Simulation summary

Formula; Theory; Remark; Reaction energy for dissociation at 0 K [eV]
gas-phase dissociation GaPhCl2⁻ → GaCl2⁻ + Ph; ωB97M-V//ωB97X-D3(BJ); not checked against measurements; 1.83
gas-phase fragmentation of the rearranged Nb(O)H2⁺ cation to H⁺ and neutral Nb(O)H; ωB97M-V//ωB97X-D3(BJ); "not checked against measurements; a ground state's spin is unsure"; 8.52